Simulation summary

tantalum arsenide (TaAs) (No. 109), suspended (100)-oriented film, 0.69 nm in thickness,, 4 monolayers, 300 K, transport along [010]; PBEsol on rescaled r2SCAN geometries (remark: not checked against measurements; very sensitive to the Fermi level); ballistic-limit G/W (chemical potential shift Δμ = -0.2 eV) 4.78 G₀/nm; ballistic-limit G/W (chemical potential shift Δμ = -0.1 eV) 3.68 G₀/nm; ballistic-limit G/W (chemical potential shift Δμ = +0.1 eV) 2.29 G₀/nm; ballistic-limit G/W (chemical potential shift Δμ = +0.2 eV) 3.91 G₀/nm
palladium silicide (Pd2Si) (No. 189), suspended (0001)-oriented film, 0.19 nm in thickness,, 1 atomic layer, both faces Pd/Si-terminated and cut 1.75 Å above the next Pd/Si layer, 300 K, current along [11-20]; r2SCAN meta-GGA (remark: not checked against measurements); ballistic conductance per unit width 3.05 G₀/nm; Sharvin conductance per unit area 1.21 ×10¹⁵ S/m²; specific ballistic conductance (G/A) divided by its bulk value 3.39; σ/σ_bulk (same constant τ) 3.75
molybdenum phosphide (MoP) (No. 187), suspended (11-20)-oriented film, 0.49 nm in thickness,, 3 monolayers, 300 K, transport along [0001]; PBEsol + non-self-consistent spin-orbit coupling on rescaled r2SCAN geometries (remark: not checked against measurements); ballistic conductance per unit width 1.90 G₀/nm; Sharvin conductance per unit area 0.305 ×10¹⁵ S/m²; specific ballistic conductance (G/A) divided by its bulk value 0.402; σ/σ_bulk (same constant τ) 0.265
iridium (Ir) (No. 225), suspended (110)-oriented film, 1.36 nm in thickness,, 10 monolayers, 300 K, transport along [001]; r2SCAN meta-GGA (remark: not checked against measurements); ballistic conductance per unit width 20.5 G₀/nm; Sharvin conductance per unit area 1.16 ×10¹⁵ S/m²; specific ballistic conductance (G/A) divided by its bulk value 0.576; σ/σ_bulk (same constant τ) 0.283
copper (Cu) (No. 225), suspended (100)-oriented film, 0.72 nm in thickness,, 4 layers of atoms, upper face decorated with ordered oxygen adatoms (7.8 nm⁻²), J ∥ [011], T = 300 K; RPBE on rescaled r2SCAN geometries (remark: not checked against measurements); ballistic-limit G/W (chemical potential shift Δμ = -0.2 eV) 6.30 G₀/nm; ballistic-limit G/W (chemical potential shift Δμ = -0.1 eV) 6.69 G₀/nm; ballistic-limit G/W (chemical potential shift Δμ = +0.1 eV) 8.03 G₀/nm; ballistic-limit G/W (chemical potential shift Δμ = +0.2 eV) 8.50 G₀/nm
copper dialuminide (CuAl2) (No. 140), suspended (100)-oriented film, 0.5 nm in thickness,, 5 atomic layers, symmetric Al termination, as-cut d12 = 1.09 Å to the subsurface Al layer, T = 300 K, I ∥ [010]; PBEsol on rescaled r2SCAN geometries (remark: not checked against measurements); ballistic conductance per unit width 8.64 G₀/nm; Sharvin conductance per unit area 1.34 ×10¹⁵ S/m²; specific ballistic conductance (G/A) divided by its bulk value 1.40; σ/σ_bulk (same constant τ) 1.23
titanium disilicide (TiSi2) (No. 70), suspended (010)-oriented film, 0.62 nm in thickness,, at 300 K with current in the [100] direction, ordered chlorine adatoms on the upper surface at 4.9 per nm², 9 atomic planes, both surfaces ending in silicon and cut 0.72 Å above the nearest underlying titanium plane, axes a, b, c in order of increasing length; r2SCAN meta-GGA (remark: not checked against measurements); ballistic-limit G/W (chemical potential shift Δμ = -0.2 eV) 2.68 G₀/nm; ballistic-limit G/W (chemical potential shift Δμ = -0.1 eV) 2.67 G₀/nm; ballistic-limit G/W (chemical potential shift Δμ = +0.1 eV) 2.63 G₀/nm; ballistic-limit G/W (chemical potential shift Δμ = +0.2 eV) 3.31 G₀/nm
rhodium metal (Rh) (No. 225), suspended (110)-oriented film, 0.67 nm in thickness,, 5 layers of atoms, upper face decorated with ordered hydrogen adatoms (9.8 nm⁻²), J ∥ [1-10], T = 300 K; PBEsol on rescaled r2SCAN geometries (remark: not checked against measurements; functionals differ widely on its moments); ballistic-limit G/W (chemical potential shift Δμ = -0.2 eV) 12.8 G₀/nm; ballistic-limit G/W (chemical potential shift Δμ = -0.1 eV) 13.2 G₀/nm; ballistic-limit G/W (chemical potential shift Δμ = +0.1 eV) 14.1 G₀/nm; ballistic-limit G/W (chemical potential shift Δμ = +0.2 eV) 14.9 G₀/nm
cobalt monosilicide (CoSi) (No. 198), suspended (100)-oriented film, 0.66 nm in thickness,, 12 atomic layers, Co/Si termination on both surfaces, each cut 0.87 Å above the next Co/Si layer, ordered H adlayer on the top surface at 5.2 atoms/nm², T = 300 K, transport along the higher-conductance in-plane <100> direction; r2SCAN meta-GGA (remark: not checked against measurements; magnetic here, unlike the bulk, perhaps spuriously); ballistic-limit G/W (chemical potential shift Δμ = -0.2 eV) 3.24 G₀/nm; ballistic-limit G/W (chemical potential shift Δμ = -0.1 eV) 2.86 G₀/nm; ballistic-limit G/W (chemical potential shift Δμ = +0.1 eV) 1.91 G₀/nm; ballistic-limit G/W (chemical potential shift Δμ = +0.2 eV) 2.00 G₀/nm
tantalum (Ta) (No. 229), suspended (110)-oriented film, 1.4 nm in thickness,, 6 monolayers, 300 K, transport along [001]; r2SCAN meta-GGA (remark: not checked against measurements); ballistic-limit G/W (chemical potential shift Δμ = -0.2 eV) 30.3 G₀/nm; ballistic-limit G/W (chemical potential shift Δμ = -0.1 eV) 29.3 G₀/nm; ballistic-limit G/W (chemical potential shift Δμ = +0.1 eV) 29.6 G₀/nm; ballistic-limit G/W (chemical potential shift Δμ = +0.2 eV) 27.7 G₀/nm
nickel monoaluminide (NiAl) (No. 221), suspended (110)-oriented film, 1.82 nm in thickness,, 9 monolayers, 300 K, transport along [001]; RPBE on rescaled r2SCAN geometries (remark: not checked against measurements); ballistic-limit G/W (chemical potential shift Δμ = -0.2 eV) 23.2 G₀/nm; ballistic-limit G/W (chemical potential shift Δμ = -0.1 eV) 23.0 G₀/nm; ballistic-limit G/W (chemical potential shift Δμ = +0.1 eV) 21.8 G₀/nm; ballistic-limit G/W (chemical potential shift Δμ = +0.2 eV) 20.9 G₀/nm
IrAl intermetallic (No. 221), suspended (110)-oriented film, 1.06 nm in thickness,, 5 layers of atoms, upper face decorated with ordered nitrogen adatoms (7.9 nm⁻²), J ∥ [1-10], T = 300 K; PBEsol on rescaled r2SCAN geometries (remark: not checked against measurements); ballistic conductance per unit width 5.85 G₀/nm; Sharvin conductance per unit area 0.428 ×10¹⁵ S/m²; specific ballistic conductance (G/A) divided by its bulk value 1.34; σ/σ_bulk (same constant τ) 0.943; ballistic conductance relative to the clean film along the same crystal direction 0.782
ruthenium (Ru) (No. 194), suspended (0001)-oriented film, 1.71 nm in thickness,, 8 layers of atoms, upper face decorated with ordered hydrogen adatoms (7.9 nm⁻²), J ∥ [11-20], T = 300 K; r2SCAN meta-GGA (remark: not checked against measurements); ballistic-limit G/W (chemical potential shift Δμ = -0.2 eV) 29.4 G₀/nm; ballistic-limit G/W (chemical potential shift Δμ = -0.1 eV) 29.7 G₀/nm; ballistic-limit G/W (chemical potential shift Δμ = +0.1 eV) 30.6 G₀/nm; ballistic-limit G/W (chemical potential shift Δμ = +0.2 eV) 33.1 G₀/nm
silver (Ag) (No. 225), suspended (111)-oriented film, 1.9 nm in thickness,, 8 monolayers, 300 K, transport along [10-1]; RPBE on rescaled r2SCAN geometries (remark: not checked against measurements); ballistic conductance per unit width 21.6 G₀/nm; Sharvin conductance per unit area 0.860 ×10¹⁵ S/m²; specific ballistic conductance (G/A) divided by its bulk value 0.992; σ/σ_bulk (same constant τ) 0.961
niobium arsenide (NbAs) (No. 109), suspended (112)-oriented film, 0.68 nm in thickness,, 6 atomic layers thick, inequivalent surfaces, Nb termination on top, current in the [1-10] direction at 300 K; RPBE on rescaled r2SCAN geometries (remark: not checked against measurements; functionals differ widely on its moments; very sensitive to the Fermi level); ballistic conductance per unit width 0.840 G₀/nm; Sharvin conductance per unit area 0.0951 ×10¹⁵ S/m²; specific ballistic conductance (G/A) divided by its bulk value 1.58; σ/σ_bulk (same constant τ) 0.364; majority-spin fraction of the ballistic conductance 61 %
Al3Sc (Pm-3m), free-standing 0.71 nm thick (111) film, 3 atomic layers, with 3.5 H atoms/nm² adsorbed in an ordered layer on the top face, 300 K, current along [1-21]; r2SCAN meta-GGA (remark: not checked against measurements); ballistic-limit G/W (chemical potential shift Δμ = -0.2 eV) 4.20 G₀/nm; ballistic-limit G/W (chemical potential shift Δμ = -0.1 eV) 3.46 G₀/nm; ballistic-limit G/W (chemical potential shift Δμ = +0.1 eV) 3.24 G₀/nm; ballistic-limit G/W (chemical potential shift Δμ = +0.2 eV) 4.42 G₀/nm
zirconium nitride (ZrN) (No. 225), suspended (110)-oriented film, 0.49 nm in thickness,, 3 monolayers, 300 K, transport along [1-10]; RPBE on rescaled r2SCAN geometries (remark: not checked against measurements); ballistic conductance per unit width 5.11 G₀/nm; Sharvin conductance per unit area 0.809 ×10¹⁵ S/m²; specific ballistic conductance (G/A) divided by its bulk value 0.726; σ/σ_bulk (same constant τ) 0.388; majority-spin fraction of the ballistic conductance 63 %
CoSi2 (Fm-3m), free-standing 3.07 nm thick (111) film, 30 atomic layers, both faces Si-terminated and cut 0.77 Å above the next Co layer, with 8.2 N atoms/nm² adsorbed in an ordered layer on the top face, 300 K, current along [10-1]; PBEsol on rescaled r2SCAN geometries (remark: not checked against measurements); ballistic-limit G/W (chemical potential shift Δμ = -0.2 eV) 30.3 G₀/nm; ballistic-limit G/W (chemical potential shift Δμ = -0.1 eV) 29.1 G₀/nm; ballistic-limit G/W (chemical potential shift Δμ = +0.1 eV) 25.9 G₀/nm; ballistic-limit G/W (chemical potential shift Δμ = +0.2 eV) 24.2 G₀/nm
platinum (Pt) (No. 225), suspended (100)-oriented film, 1.18 nm in thickness,, 6 monolayers, 300 K, transport along [011]; RPBE on rescaled PBEsol geometries (remark: not checked against measurements); ballistic-limit G/W (chemical potential shift Δμ = -0.2 eV) 26.5 G₀/nm; ballistic-limit G/W (chemical potential shift Δμ = -0.1 eV) 24.9 G₀/nm; ballistic-limit G/W (chemical potential shift Δμ = +0.1 eV) 20.7 G₀/nm; ballistic-limit G/W (chemical potential shift Δμ = +0.2 eV) 19.2 G₀/nm
niobium (Nb) (No. 229), suspended (110)-oriented film, 1.17 nm in thickness,, 5 monolayers, 300 K, transport along [001]; r2SCAN meta-GGA (remark: not checked against measurements); ballistic-limit G/W (chemical potential shift Δμ = -0.2 eV) 28.2 G₀/nm; ballistic-limit G/W (chemical potential shift Δμ = -0.1 eV) 25.9 G₀/nm; ballistic-limit G/W (chemical potential shift Δμ = +0.1 eV) 24.0 G₀/nm; ballistic-limit G/W (chemical potential shift Δμ = +0.2 eV) 23.2 G₀/nm
TiAl (P4/mmm), free-standing 0.61 nm thick (001) film, indices of the four-atom cell, 3 atomic layers, both faces Al-terminated, 300 K, current along [1-10]; PBEsol on rescaled r2SCAN geometries (remark: not checked against measurements); ballistic conductance per unit width 4.18 G₀/nm; Sharvin conductance per unit area 0.534 ×10¹⁵ S/m²; specific ballistic conductance (G/A) divided by its bulk value 0.602; σ/σ_bulk (same constant τ) 0.525
W (Im-3m), free-standing 3.01 nm thick (100) film, 19 atomic layers, 300 K, current along [001]; RPBE on rescaled r2SCAN geometries (remark: not checked against measurements); ballistic conductance per unit width 27.3 G₀/nm; Sharvin conductance per unit area 0.696 ×10¹⁵ S/m²; specific ballistic conductance (G/A) divided by its bulk value 0.773; σ/σ_bulk (same constant τ) 0.429
rhodium aluminide (RhAl) (No. 221), suspended (100)-oriented film, 0.74 nm in thickness,, 5-atomic-layer slab, Al termination on both surfaces, 300 K, current ∥ [011]; PBEsol + non-self-consistent spin-orbit coupling on rescaled r2SCAN geometries (remark: not checked against measurements; functionals differ widely on its moments; run without spin, though it may be magnetic); ballistic-limit G/W (chemical potential shift Δμ = -0.2 eV) 4.58 G₀/nm; ballistic-limit G/W (chemical potential shift Δμ = -0.1 eV) 5.93 G₀/nm; ballistic-limit G/W (chemical potential shift Δμ = +0.1 eV) 8.53 G₀/nm; ballistic-limit G/W (chemical potential shift Δμ = +0.2 eV) 10.3 G₀/nm
Os (P63/mmc), free-standing 1.73 nm thick (0001) film, 8 atomic layers, 300 K, current along [11-20]; PBEsol on rescaled r2SCAN geometries (remark: not checked against measurements); ballistic conductance per unit width 29.9 G₀/nm; Sharvin conductance per unit area 1.34 ×10¹⁵ S/m²; specific ballistic conductance (G/A) divided by its bulk value 1.13; σ/σ_bulk (same constant τ) 1.01
titanium nitride (TiN) (No. 225), suspended (100)-oriented film, 1.91 nm in thickness,, 9 monolayers, 300 K, transport along [001]; r2SCAN meta-GGA (remark: not checked against measurements); ballistic conductance per unit width 27.1 G₀/nm; Sharvin conductance per unit area 1.10 ×10¹⁵ S/m²; specific ballistic conductance (G/A) divided by its bulk value 0.979; σ/σ_bulk (same constant τ) 0.930
molybdenum (Mo) (No. 229), suspended (100)-oriented film, 1.1 nm in thickness,, 7 layers of atoms, upper face decorated with ordered chlorine adatoms (10.1 nm⁻²), J ∥ [011], T = 300 K; RPBE on rescaled r2SCAN geometries (remark: not checked against measurements; the adsorbed atoms are so close that they probably repel and overlap); ballistic-limit G/W (chemical potential shift Δμ = -0.2 eV) 12.1 G₀/nm; ballistic-limit G/W (chemical potential shift Δμ = -0.1 eV) 12.0 G₀/nm; ballistic-limit G/W (chemical potential shift Δμ = +0.1 eV) 11.9 G₀/nm; ballistic-limit G/W (chemical potential shift Δμ = +0.2 eV) 12.3 G₀/nm
aluminum (Al) (No. 225), suspended (110)-oriented film, 1.13 nm in thickness,, 8 monolayers, 300 K, transport along [1-10]; PBEsol on rescaled r2SCAN geometries (remark: not checked against measurements); ballistic-limit G/W (chemical potential shift Δμ = -0.2 eV) 20.7 G₀/nm; ballistic-limit G/W (chemical potential shift Δμ = -0.1 eV) 20.9 G₀/nm; ballistic-limit G/W (chemical potential shift Δμ = +0.1 eV) 20.2 G₀/nm; ballistic-limit G/W (chemical potential shift Δμ = +0.2 eV) 19.5 G₀/nm
nickel monosilicide (NiSi) (No. 62), suspended (100)-oriented film, 0.77 nm in thickness,, 12 atomic layers thick, terminated on each side by Si 0.87 Å above the next Ni plane before relaxation, ordered top-side F adsorption at 5.4×10¹⁴ atoms/cm², [010] transport at 300 K; RPBE on rescaled r2SCAN geometries (remark: not checked against measurements); ballistic-limit G/W (chemical potential shift Δμ = -0.2 eV) 6.88 G₀/nm; ballistic-limit G/W (chemical potential shift Δμ = -0.1 eV) 6.38 G₀/nm; ballistic-limit G/W (chemical potential shift Δμ = +0.1 eV) 5.31 G₀/nm; ballistic-limit G/W (chemical potential shift Δμ = +0.2 eV) 4.92 G₀/nm
tungsten disilicide (WSi2) (No. 139), suspended (110)-oriented film, 0.68 nm in thickness,, 3 monolayers, 300 K, transport along [1-1-1]; PBEsol on rescaled r2SCAN geometries (remark: not checked against measurements); ballistic conductance per unit width 7.38 G₀/nm; Sharvin conductance per unit area 0.840 ×10¹⁵ S/m²; specific ballistic conductance (G/A) divided by its bulk value 5.01; σ/σ_bulk (same constant τ) 2.58
Au (Fm-3m), free-standing 2.38 nm thick (111) film, 10 atomic layers, 300 K, current along [10-1]; PBEsol on rescaled r2SCAN geometries (remark: not checked against measurements); ballistic conductance per unit width 28.1 G₀/nm; Sharvin conductance per unit area 0.924 ×10¹⁵ S/m²; specific ballistic conductance (G/A) divided by its bulk value 1.01; σ/σ_bulk (same constant τ) 0.960
RuAl (Pm-3m), free-standing 1.94 nm thick (100) film, 13 atomic layers, both faces Al-terminated, 300 K, current along [010]; RPBE on rescaled r2SCAN geometries (remark: not checked against measurements); ballistic-limit G/W (chemical potential shift Δμ = -0.2 eV) 30.6 G₀/nm; ballistic-limit G/W (chemical potential shift Δμ = -0.1 eV) 28.1 G₀/nm; ballistic-limit G/W (chemical potential shift Δμ = +0.1 eV) 21.9 G₀/nm; ballistic-limit G/W (chemical potential shift Δμ = +0.2 eV) 18.2 G₀/nm
vanadium disilicide (VSi2) (No. 180), suspended (0001)-oriented film, 0.21 nm in thickness,, 1 monolayer, 300 K, transport along [11-20]; RPBE on rescaled r2SCAN geometries (remark: not checked against measurements); ballistic-limit G/W (chemical potential shift Δμ = -0.2 eV) 4.69 G₀/nm; ballistic-limit G/W (chemical potential shift Δμ = -0.1 eV) 3.73 G₀/nm; ballistic-limit G/W (chemical potential shift Δμ = +0.1 eV) 3.27 G₀/nm; ballistic-limit G/W (chemical potential shift Δμ = +0.2 eV) 3.44 G₀/nm